First-principles data

Task: estimate the LDA result for neutral hydrogen at an interstitial site in Sc8As3Te4S (R-3m) (32-atom supercell, elemental reference states) (remark: doubtful: it includes the strain energy of another functional's geometry).
Answer: formation energy 0.1 eV